Computed values

With DD-r2SCAN, we obtain for a substitutional Ti dopant (Ti_{Si}) in Si-I (in its lowest form at each charge) a defect relaxation volume in charge state -1 at EF = E_VBM of 9.6 Å3, a relaxation volume in charge state -1 with the Fermi level at the conduction band minimum of 12.4 Å3, a lowest (most negative or least positive) strain derivative of the formation energy among defect orientations, (001) biaxial tension, charge state -1, Fermi level at the valence band maximum of -93 meV/%, a max. slope of formation energy vs. (001) biaxial tensile strain across orientational variants of the defect, q = -1, EF = VBM of -66 meV/%, a strain derivative of the defect formation energy for uniaxial stress along [110] (tensile strain positive), charge state -1, EF at the VBM, minimum over defect orientations of -44 meV/% and a max ∂E_form/∂ε for [110] uniaxial stress, tension positive, maximum taken over orientations, charge state q = -1, εF = VBM of -31 meV/%.
Calculations on the gas-phase dissociative ionization e⁻ + Bi(OMe)2 → Bi(OMe)⁺ + OCH3 + 2 e⁻ with ωB97M-V//ωB97X-D3(BJ) (remark: not checked against measurements) yield a thermochemical threshold Eth(0 K) of 9.78 eV.
Calculations on gaseous MoOF2 with PW6B95-D3(BJ)//ωB97X-D3(BJ) (remark: the singlet is spin-contaminated, so the true gap may be twice this) yield an ES − ET of 25.1 kJ mol⁻¹.
Calculations on an antipolar Pbca Hf₀.₅Zr₀.₅O₂ (210) slab in vacuum (3 cation layers) (indexed on a 10.0 × 5.2 × 5.1 Å cell, Hf and Zr in alternate planes, bare) with r2SCAN+rVV10 (remark: not checked against measurements; it may have no barrier to the lower form; only metastable) yield an average nearest-neighbour bond length in cation plane 1 counted inwards from the surface (mean of upper and lower faces) of 2.053 Å and an average nearest-neighbour bond length in cation plane 2 counted inwards from the surface (mean of upper and lower faces) of 2.145 Å.
Calculations on an O atom (bonded to 2 Ga; 3.90 Å from the defect) at an O vacancy holding one H (charge -1; as H on metal; the missing O was bonded to 3 Ga; nearest metals Ga at 1.7 Å, Ga at 1.8 Å, Ga at 2.5 Å, Ga at 3.0 Å and Ga at 3.7 Å) in a-Ga₂O₃ with r2SCAN meta-GGA (remark: not checked against measurements; a learned potential made the glass; metals trap two of the electrons, and in HSE06 such forms are almost never as stable as charge +1; without the cell's charged background, about 0.2 eV higher per unit of positive charge; with the core hole its sign may differ) yield an initial-state O 1s core-level binding energy shift relative to the O average in the defect-free film of -0.90 eV and an initial-state oxygen 1s core-electron binding energy minus that of the same atom without the defect of 0.08 eV.
Calculations on an MFM capacitor at V = 0 (film: Pca21 Hf₀.₅Zr₀.₅O₂ (001), both electrodes: Mo (110)) (8 cation planes thick, ordered alloy, bcc Mo strained to fit the film, abrupt single-domain model, polarization counted from cubic fluorite, with 1 O removed for each outermost cation at its top interface, polarized toward the top interface) with RPBE on r2SCAN+rVV10 geometries (remark: not checked against measurements) yield a top-interface CBO shift from the stoichiometric-interface value of -0.88 eV.
Calculations on crystalline InGaZnO₄ (R3m) at a substitutional Zr doping level of 1.4×10²¹/cm³ (Zn-site fraction 11.1%) (crystal with Ga and Zn in separate layers, periodic array of neutral dopants, at the undoped r2SCAN lattice, no spin-orbit coupling) with r2SCAN meta-GGA (remark: the same calculation in HSE06 missed its lab check) yield a computed shift in bandgap energy from the undoped to the doped crystal (host-like band edges) of 0.149 eV.
Calculations on CH₃CC adsorbed on δ-Ni₂Si(100) (b < a < c setting) with Ni termination with r2SCAN+rVV10//rev-vdW-DF2 (remark: the same calculation in rev-vdW-DF2 missed its lab check) yield a ΔE_form (ref. CH₄(g) and H₂(g)) of 3.87 eV.